Computed values

Hf2SiN4 (Fd-3m), +3% biaxial strain in (111), no Poisson relaxation by PET-MAD-S 1.6 (machine-learned potential) → strain energy per atom 38.12 meV atom⁻¹, mean biaxial stress (tension positive) 16.86 GPa
ordered Ge0.5Si0.5O2 (P63), -3% biaxial strain in (0001), no Poisson relaxation by CHGNet 0.3.0+D3(BJ) (machine-learned potential) → strain energy per atom 8.103 meV atom⁻¹, mean biaxial stress (tension positive) -2.975 GPa
Zr2PbSrO6 (Pmm2), uniaxial strain ∥ [010]: -3.6%, transverse dimensions constant by PBE → strain energy per atom 15.89 meV atom⁻¹, uniaxial normal stress (compression negative) -9.415 GPa
MgZnO2 (P4mm), -0.75% uniaxial strain along [001] by rigid-ion Morse (force field) → strain energy per atom 0.416 meV atom⁻¹, uniaxial normal stress (compression negative) -1.948 GPa
MoWS3Se (P3m1), uniaxial [0001] strain of -4.5% by GFN1-xTB (tight binding) (remark: doubtful: it relaxed to a cell whose proportions differ from the given one's by over 8%) → strain energy per atom 12.78 meV atom⁻¹, uniaxial normal stress (compression negative) -5.771 GPa
GaInAsSb (Pmm2), (100)-plane biaxial strain: -2.4% by PBEsol → strain energy per atom 11.13 meV atom⁻¹, mean biaxial stress (tension positive) -2.540 GPa
GeSi2 (P-3m1), uniaxial strain ∥ [1-100]: +2.4%, transverse dimensions constant by PET-MAD-S 1.6 (machine-learned potential) → strain energy per atom 5.702 meV atom⁻¹, uniaxial normal stress (compression negative) 3.565 GPa
SnCuAg2 (Pmm2), (010)-plane biaxial strain: +2% by PBE (remark: doubtful) → strain energy per atom 4.847 meV atom⁻¹
AlGa2InO6 (R3), +1% biaxial strain in (0001), no Poisson relaxation by MACE-MPA-0 (machine-learned potential) → strain energy per atom 3.132 meV atom⁻¹, mean biaxial stress (tension positive) 4.713 GPa
ordered Sn0.125Ge0.75Si0.125 (P3m1), uniaxial [0001] strain of +3% by PET-MAD-S 1.6 (machine-learned potential) → strain energy per atom 7.973 meV atom⁻¹, uniaxial normal stress (compression negative) 3.447 GPa
CdPbTe2 (R-3m), (0001)-plane biaxial strain: +0.5% by PET-OMat-S (machine-learned potential) → strain energy per atom 0.308 meV atom⁻¹, mean biaxial stress (tension positive) 0.325 GPa
B20 cobalt monosilicide (P213), uniaxial [001] strain of -1% by GFN1-xTB (tight binding) → strain energy per atom 0.890 meV atom⁻¹, uniaxial normal stress (compression negative) -2.528 GPa
Hf4C3N (R-3m), (11-20)-plane biaxial strain: -1.2% by PET-OMat-S (machine-learned potential) → strain energy per atom 5.934 meV atom⁻¹, mean biaxial stress (tension positive) -6.562 GPa
MnFeCr4S8 (F-43m), -1% uniaxial strain along [110] by SevenNet-0 (machine-learned potential) (remark: not the ground state) → strain energy per atom 0.368 meV atom⁻¹, uniaxial normal stress (compression negative) -0.646 GPa
PbB2GeO6 (R-3), +3% biaxial strain in (0001), no Poisson relaxation by PBEsol → strain energy per atom 22.04 meV atom⁻¹, mean biaxial stress (tension positive) 10.49 GPa
In3GaAs2Sb2 (Cm), +2.4% biaxial strain in the (010) plane by WC → strain energy per atom 9.748 meV atom⁻¹, mean biaxial stress (tension positive) 2.336 GPa
4H-Ag (P63/mmc), +3% shear strain between [0001] and [11-20] by PET-OMAD-S (machine-learned potential) → strain energy per atom 1.841 meV atom⁻¹, τ 1.129 GPa
γ-Si3N4 (Fd-3m), -1% biaxial strain in the (001) plane by GFN1-xTB (tight binding) → strain energy per atom 2.977 meV atom⁻¹, mean biaxial stress (tension positive) -5.388 GPa
WS2 (P63/mmc), +2% uniaxial strain along [11-20] by RPBE (remark: doubtful: it includes the strain energy of another functional's geometry) → strain energy per atom -4.412 meV atom⁻¹
HgBr (I4/mmm), +1.12% shear strain between [110] and [001] by PET-OMAD-S+D3(BJ) (machine-learned potential) → strain energy per atom 0.101 meV atom⁻¹, τ 0.108 GPa
HfTiSi2 (Pmc21), -0.75% biaxial strain in the (001) plane by CHGNet 0.3.0 (machine-learned potential) → strain energy per atom 0.610 meV atom⁻¹, mean biaxial stress (tension positive) -0.900 GPa
Nb8Ni2SnSi (P422), +2.25% biaxial strain in the (110) plane, other dimensions held by PET-MAD-S 1.6 (machine-learned potential) → strain energy per atom 19.84 meV atom⁻¹, mean biaxial stress (tension positive) 7.968 GPa
NaLi7O4 (Cm), +1% biaxial strain in the (010) plane by PBEsol → strain energy per atom 0.624 meV atom⁻¹, mean biaxial stress (tension positive) 1.309 GPa
In3Sc2YN6 (Cm), (001)-plane biaxial strain: +2.4% by MACE-MPA-0 (machine-learned potential) → strain energy per atom 11.32 meV atom⁻¹, mean biaxial stress (tension positive) 5.609 GPa
AlInSc6N8 (Pmmm), uniaxial strain ∥ [100]: +1.5%, transverse dimensions constant by PET-OMat-S+D3(BJ) (machine-learned potential) → strain energy per atom 3.142 meV atom⁻¹, uniaxial normal stress (compression negative) 5.997 GPa
SnSi3Ge4 (P-4m2), -1.6% uniaxial strain along [001] by GFN1-xTB (tight binding) → strain energy per atom 1.209 meV atom⁻¹, uniaxial normal stress (compression negative) -0.979 GPa
Cu2SnS3 (dicopper tin trisulfide) (Cc), (001)-plane biaxial strain: +2% by PET-OMat-S (machine-learned potential) → strain energy per atom 5.959 meV atom⁻¹, mean biaxial stress (tension positive) 2.297 GPa
TiO2 (titanium dioxide) (P3121), uniaxial [0001] strain of +0.75% by LDA (remark: doubtful: it includes the strain energy of another functional's geometry) → strain energy per atom 0.807 meV atom⁻¹
ordered NiSi0.25Ge0.75 (Pm), uniaxial [010] strain of -1% by PBE (remark: doubtful) → strain energy per atom 0.259 meV atom⁻¹
NbAs (I41md), +2% biaxial strain in the (110) plane by SCAN → strain energy per atom 17.22 meV atom⁻¹, mean biaxial stress (tension positive) 6.859 GPa
MgKSb (P4/nmm), -4.5% biaxial strain in (001), no Poisson relaxation by PET-MAD-S 1.6 (machine-learned potential) → strain energy per atom 27.39 meV atom⁻¹, mean biaxial stress (tension positive) -3.416 GPa
tetragonal zirconia, +2.4% biaxial strain in (001), no Poisson relaxation by rigid-ion Morse (force field) (remark: doubtful) → strain energy per atom 29.20 meV atom⁻¹, mean biaxial stress (tension positive) 16.72 GPa